{"formula": "LuScGe2O7", "sg": "C2", "xc": "LDA (VWN)", "calculated band gap [eV]": 4.0}
{"formula": "HfNb2Mo", "sg": "Immm", "xc": "vdW-DF3-opt1", "calculated band gap [eV]": 0.0}
{"formula": "K3ZnF6", "sg": "P-1", "case": "+3% (001) biaxial strain, out-of-plane dimension fixed", "xc": "hybrid DFT (HSE06)", "remark": "doubtful: a missing or small moment may come from starting with too little spin, or none", "calculated band gap [eV]": 0.0}
{"formula": "TiAgZn", "sg": "P-6m2", "xc": "DFT (r2SCAN)", "calculated band gap [eV]": 0.0}
{"formula": "Ta2CoIr3", "sg": "R-3m", "xc": "DFT (LDA)", "calculated band gap [eV]": 0.0}
{"formula": "ZrSi2O6", "sg": "P-31m", "xc": "hybrid DFT (HSE06)", "calculated band gap [eV]": 5.5}
{"formula": "sphalerite-type CdTe", "case": "uniaxially strained by +3% along [001]", "xc": "DFT (PBEsol)", "calculated band gap [eV]": 0.6, "measured": "unstrained CdTe (F-43m): band gap 1.56 eV (0 K)"}
{"formula": "LaFeF6", "sg": "Fm-3m", "case": "biaxially strained by +1.6% in the (110) plane", "xc": "CAM-B3LYP", "calculated band gap [eV]": 8.5}
{"formula": "Mn5HgS2Te4", "sg": "P3m1", "case": "on the lattice of Cd5HgS2Te4", "xc": "HISS", "calculated band gap [eV]": 1.2}
{"formula": "In2AlGaSe4", "sg": "P1", "xc": "DD-r²SCANH", "calculated band gap [eV]": 1.7}
{"formula": "K2HSCl", "sg": "P2_1/m", "case": "constrained to the K2HSBr lattice", "xc": "vdW-DF3-opt1", "calculated band gap [eV]": 3.4}
{"formula": "InGa3P3As", "sg": "Amm2", "case": "+1% uniaxial strain along [001], other dimensions held", "xc": "MS-B86bl", "calculated band gap [eV]": 1.0}
{"formula": "SnPtS2Te2", "sg": "P3m1", "case": "biaxially strained by +2% in the (0001) plane", "xc": "HSE06+D3(BJ)", "calculated band gap [eV]": 0.0}
{"formula": "PbGeCl2I2", "sg": "P-1", "xc": "hybrid DFT (HSE06)", "calculated band gap [eV]": 3.2}
{"formula": "ZrTiZn", "sg": "P4/nmm", "case": "on the lattice of ZrTiCu", "xc": "WC", "calculated band gap [eV]": 0.0}
{"formula": "YVO4", "sg": "I41/amd", "case": "-4.5% biaxial strain in the (001) plane", "xc": "DD-r²SCANH", "calculated band gap [eV]": 5.5, "measured": "unstrained YVO4 (I41/amd): band gap 3.5 eV (host of activated phosphor)"}